Computed values

We ran r2SCAN on a dilute Si solute in ScZrMo4 (space group F-43m) (remark: it replaces Mo; with a chemical potential of 0.0 eV for the replaced atom) and found that its impurity solution energy relative to its pure element is -1.22 eV.
We ran r2SCAN on the (100) facet of CaNiGa₄ (space group Cmcm, No. 63) (CaNiGa₄ termination above CaNiGa₄) and found that its scalar surface stress ½ Tr f (positive if tensile) is 1.7 N/m.